DFT results

Q: What does HSE12s give for CuKTe(11-20) surface in No. 194 (11.0 Å thin film)?
A: The calculated smallest direct gap is 2.276 eV.

Task: estimate the BEEF-vdW result for the (010) surface of GdSeO3Cl in Pnma (7.0 Å film).
Answer: largest spin moment on one atom 6.756 μB

Task: estimate the DFT-PBEsol result for BaO6Ru2(11-20) surface in No. 162 (7.9 Å thin film).
Answer: surface energy 0.79 J/m2

Task: estimate the DFT-HSE06 result for the (110) surface of Hf4CuZn3 in P4/mmm (4.6 Å film).
Answer: calculated band gap 0.00 eV

Task: estimate the DFT-HSE06 result for a thin (001)-oriented layer of Mn2Zn5 (thickness ≈ 10 Å, indexed as {11-23} in the underlying hexagonal cell, Cr substituted for the outermost Mn).
Answer: density of states within about 0.2 eV of the Fermi level 0.311 states/eV per atom, spin polarisation near the Fermi level -8.94 % and largest spin moment on one atom 4.134 μB

Task: estimate the SevenNet-0 (machine-learned potential) result for a Sb substitutional on Pb (SbPb) (site 2 of 3) in Pb4SSe3 in No. 44 (1 of 16 replaced).
Answer: substitution energy 0.87 eV

Task: estimate the DFT-HSE06 result for Nb2O7Sr3 in No. 139.
Answer: density of states within about 0.4 eV of the Fermi level 0.197 states/eV per atom

Task: estimate the DFT-PBEsol result for a P substitutional on S (PS) (next to 1 Mg and 3 Zn) in MgS2Te2Zn3 in No. 6 (1 of 8 replaced).
Answer: substitution energy 1.82 eV

Task: estimate the DFT-HSE06 result for CrRu2Zn(110) surface in No. 123 (6.1 Å thin film).
Answer: work function 4.81 eV

Task: estimate the rVV10 result for a vanadium substitutional on Ta in TaTiW6 in No. 123 (1 of 4 replaced).
Answer: density of states within about 0.4 eV of the Fermi level 0.605 states/eV per atom

Task: estimate the DFT-HSE06 result for a S substitutional on O (SO) (5-fold site) in Mg6O8Zr in No. 225 (1 of 32 replaced).
Answer: substitution energy 3.63 eV

Task: estimate the DFT-r2SCAN result for chalcopyrite-type zinc silicon diphosphide.
Answer: elastic constant C44 78.00 GPa, Poisson's ratio (Hill average) 0.237, longitudinal speed of sound in a polycrystal 7.160 km/s, transverse speed of sound in a polycrystal 4.205 km/s and elastic Debye temperature 521.0 K
As measured, it has a Debye temperature of 445.2 K (calorimetric, extrapolated to 0 K).